Computed values

amorphous InGaZnO4 with a low mass density of 5.24 g cm⁻³, O atom (bonded to 2 Ga and 1 Zn; to 2 Ga and 2 Zn without the defect; 3.66 Å from the defect) at interstitial H (charge +1; as a hydroxyl; nearest metals Ga at 2.5 Å, Zn at 2.5 Å, Zn at 2.9 Å, In at 3.1 Å and In at 3.4 Å); HSE06 on r²SCAN geometries (remark: such values missed their lab check; a learned potential made the glass); quadrupole coupling C_Q of ¹⁷O: 5.23 MHz